We ran r2SCAN on Ti4TaIr3(321) surface (space group Im-3m) and found that its specific surface energy is 2.55 J m-2.

When Ag2BeSnTe4(100) surface (space group I-4) is calculated with r2SCAN+rVV10 (remark: perhaps lowered by a distortion), the specific surface energy is 0.56 J m-2.